VS [Pnma], +1% biaxial strain in the (001) plane | PBEsol+DMFT | largest lasting moment of a d shell in the paramagnet 0.411 μB | largest instantaneous moment of a d shell 1.892 μB | mass enhancement of the quasiparticles 1.505
B5N3PAs [Imm2], +3% biaxial strain in the (100) plane | DFT (PBEsol) | calculated band gap 0.00 eV
ZnTiN2 [#122], [001]–[100] shear strain: +2.25% | r2SCAN meta-GGA | calculated smallest direct gap 2.848 eV
Ba3OS2 [#164], uniaxial strain ε = +1.6% along [1-100] | r2SCAN meta-GGA | calculated band gap 2.44 eV